Simulation summary

[mBEEF] Ni2GeSi (P4/nmm, tetragonal): density of electronic states g(E) within roughly 0.2 eV on either side of the Fermi level = 0.282 states/eV per atom
[vdW-DF2] Sn3Zn2SeTe4 (R3m, rhombohedral): density of electronic states g(E) within roughly 0.2 eV on either side of the Fermi level = 0.148 states/eV per atom